Simulation summary

| Compound | Symmetry | Case | Theory | Remark | Result | measured |
|---|---|---|---|---|---|---|
| BaAg2F8 | I422 | - | optB88-vdW | doubtful | hole conductivity effective mass (directional harmonic mean) 3.689 mₑ | - |
| HfTiS2Se2 | P3m1 | - | HSE06 hybrid DFT | - | calculated VBM–CBM gap 0.75 eV | - |
| monoclinic Rb2NaRhI4Br2 | C2/m | - | r2SCAN meta-GGA | - | unit cell dimension a 13.43 angstrom; cell length b 7.927 angstrom; c-axis lattice parameter 7.311 angstrom; calculated density 4.161 g/cm^3; average nearest-neighbor distance ⟨dNN⟩ 2.817 angstrom; angle β between the conventional lattice vectors a and c 98.66 ° | - |
| rhombohedral Ti2InS | R3m | - | HSE06 hybrid DFT | - | cell volume per atom 17.4 Å3/atom | - |
| tetragonal RhIn2 | P4/mmm | - | r2SCAN-L | - | cell volume per atom 21.5 Å3/atom | - |
| monoclinic KTlS5 | Cm | - | DFT-LDA | - | calculated minimum direct energy gap 1.458 eV | - |
| rhombohedral MgZn2In2O6 | R3m | +1% equibiaxial strain in (11-20) | DFT (PBEsol) | doubtful | relative permittivity εr (electronic contribution, averaged over directions) 4.714; n∞ (orientational average) 2.171 | - |
| Al2B4N3P3 | C222 | - | MN12-SX | - | calculated minimum direct energy gap 1.535 eV | - |
| tetragonal ZrO2 (zirconia) | P4_2/nmc | under an applied pressure of 15 GPa | r2SCAN meta-GGA | - | bulk elastic modulus 262 GPa | ZrO2 (ZrO2 type, 7-coordinated, P21/c) at ambient pressure: bulk modulus = 210 GPa |
| TiNb2Ru5Al2 | P4/mmm | - | r2SCAN meta-GGA | - | ρ(300 K) 17.2 micro-ohm cm | - |
| MgGeP2O8 | C2/m | - | r2SCAN meta-GGA | doubtful | hole conductivity effective mass (directional harmonic mean) 1.859 mₑ | - |
| eta-Ti3N2 | R-3m | - | r2SCAN+SOC | - | cell volume per atom 11.1 Å3/atom | - |